Q: What does r2SCAN give for Th(SO₄)F₂ (C2/c, no. 15)?
A: The formation enthalpy is -2.93 eV atom⁻¹.

Q: What does r2SCAN give for Li₆CoCl₈ (Fm3̄m, no. 225)?
A: The formation enthalpy is -1.86 eV atom⁻¹.